Simulation summary

According to r2SCAN+rVV10, Ga2TeS2 (Cc) (at 300 K) has a lattice thermal conductivity along the a axis of 4.2 W m⁻¹ K⁻¹, a b-direction phonon thermal conductivity k_ph of 3.5 W m⁻¹ K⁻¹ and a LTC along the c-axis of 5.8 W m⁻¹ K⁻¹.